r2SCAN gives an O atom (bonded to 3 In; 3.28 Å from the defect) at an O vacancy (charge +2; the missing O was bonded to 3 In and 1 Ga; nearest metals In at 1.7 Å, Ga at 2.5 Å, In at 2.5 Å, In at 2.6 Å and Zn at 3.0 Å) in low-density amorphous structure of InGaZnO4 at 5.53 grams per cubic centimetre (remark: not checked against measurements; a learned potential made the glass; includes a lasting rearrangement of the glass; without the cell's charged background, about 0.2 eV higher per unit of positive charge; with the core hole its sign may differ) an initial-state O 1s core-level binding energy shift relative to the O average in the defect-free film of -0.34 eV and a defect-induced initial-state shift in the O 1s binding energy of the same atom of 0.06 eV.